At the SevenNet-0 (machine-learned potential) level, rhombohedral TiAlO3 (#161) shows a compression modulus of 194 GPa.

At the MACE-MPA-0 (machine-learned potential) level, rhombohedral Ti2Al5 (#166) shows a compression modulus of 93 GPa.

At the PET-MAD-S 1.6 (machine-learned potential) level, monoclinic W2MoSi6 (#12) shows a compression modulus of 199 GPa.

According to PET-OMat-S (machine-learned potential), monoclinic ordered Zn0.5Hg0.5S (#8) has a compression modulus of 58 GPa.